Simulation summary

LDA run on ZrMo2O8 (zirconium molybdate) in C2/m, Zr-site Ta, 1 of 4 replaced finished: calculated width of the largest electronic gap close to EF = 2.776 eV, calculated energy gap between occupied and unoccupied states = 0.000 eV
r²SCAN run on NiPd3PtFe5(110) surface in P4mm, 3.7 Å thick finished: magnetic moment per atom = 1.88 μB/atom
HSEsol run on Sr2Pd3AgBi4 in P-4m2, neutral O interstitial, 30-atom cell finished: electronic DOS in a window of about ±0.4 eV centered on the Fermi energy = 0.354 states/eV per atom
PET-OMat-S (machine-learned potential) run on Pd4RhTi5 in P4/mmm finished: lowest ω_opt(Γ) (< 0 if imaginary) = 47.41 cm-1
PBEsol+D3 run on Hg2SeTe(010) surface in Pmn21, 9.0 Å thick finished: ionisation energy = 5.00 eV
r2SCAN+SOC run on Au4Al3 in I4/mmm, (110) surface, 12.2 Å film (remark: doubtful) finished: electronic DOS in a window of about ±0.2 eV centered on the Fermi energy = 0.296 states/eV per atom
r²SCAN run on CuPdPt2Sc4 in R-3m, neutral Pd on the Pt site, 32-atom supercell finished: average nearest-neighbor outward relaxation at the defect site = 0.010 Å, maximum displacement of a host atom from its unrelaxed position = 0.019 Å
optB86b-vdW run on NiPtFeMo, thin film exposing the (100) face, approx. thickness 7 Å, Ru instead of the outermost Fe (remark: doubtful) finished: workfunction = 5.02 eV
r²SCAN run on Au3FrSe2 in P-3m1, Se-site I, 1 of 12 replaced finished: a-axis length = 6.505 Å, doped-site bond distance d_avg, averaged over the 3 nearest neighbours = 3.124 Å, volumetric strain based on volume per atom = 2.291 %
PET-OMat-S (machine-learned potential) run on Ba5As2(001) surface in C2/c, 8.6 Å thick finished: surface formation energy = 0.34 J/m2
mBEEF run on alpha-neodymium metaborate finished: largest on-site spin moment = 2.702 Bohr magnetons
rMS-RPBEl run on Ca4Al6O13 in I-43m, Fe substituting for Al, 1 in 12 finished: net spin magnetic moment per cell = 5 Bohr magnetons, largest on-site spin moment = 4.008 Bohr magnetons